{"compound": "BeHg3Te2S2", "space_group": "Cmm2", "method": "r²SCAN", "remark": "doubtful: the cell and its end members may not have kept one structure", "BeHg3Te4–BeHg3S4 mixing energy (P-43m endmembers as reference) [meV/atom]": 29.81}